Calculated properties

compound & space group & system & method & energy relative to the unstrained cell [meV/atom] & mean in-plane stress, positive in tension [GPa] \\
\hline
SnB2TiO6 & R-3 & +0.8% biaxial strain in the (11-20) plane & r2SCAN+rVV10 & 1.020 & 1.838 \\